Computed values

* HgCoOSe [P3m1]: GGA-PBE (remark: not the ground state) calculated VBM–CBM gap 0.0 eV
* TiSi<sub>3</sub>O<sub>8</sub> [P3]: GGA-PBE calculated VBM–CBM gap 4.2 eV
* ordered Mg<sub>0.5</sub>Zn<sub>0.5</sub>O [Pm]: DFT-LDA calculated VBM–CBM gap 1.8 eV; vs lab value: Mg0.5Zn0.5O (alloy): band gap = 4.5 eV (film, metastable solid solution)
* Cd<sub>5</sub>ZnS<sub>5</sub>Se [P2], under uniaxial strain of -1.5% in the [001] direction: DFT-LDA calculated VBM–CBM gap 0.8 eV